DFT results

Calculations on Y2C3N6 (C2/m) with r2SCAN yield a CBM effective mass of 0.80 mₑ.